DFT results

- Ag₃Ni₂ (No. 71), on the lattice of Ni2Cu3: DFT-PBEsol bulk modulus B 512 GPa